ZnSe:Cu (F-43m, [Cu] = 1.4×10²¹ cm⁻³, 6.25% of the Zn sublattice), periodically repeated neutral dopants, lattice constants fixed at the undoped r2SCAN values, no SOC | HSE06 on r²SCAN geometries (remark: not checked against measurements; unreliable, as the coarse k-mesh may polarize the carriers falsely) | magnetic moment per dopant 1 μB | magnetic moment on Cu 0.22 μB | magnetic moment on Cu's neighbors 0.32 μB
polar Pca2₁ ZrO2 with cation-site fractions of 6.25% Ba and 12.5% Ta, no applied stress, Zr26Ta4Ba2O64 quasirandom supercell (one configuration), homogeneous reversal via polar-spacer layer interchange | PBEsol (remark: not checked against measurements) | switching barrier 35.2 meV per formula unit | energy of the reversed state relative to the start, with the dopants left in place -6.7 meV per formula unit | spontaneous polarization (half the charge switched along c) 49.2 μC/cm²